Computed values

Q: What does r2SCAN meta-GGA give for BaSrGe2Se4 [P2/m]?
A: The elastic Debye temperature θD is 260.2 K.

Q: What does DFT-LDA give for CuIrS4 [Cmmm]?
A: The mean atomic volume is 16.9 Å3/atom.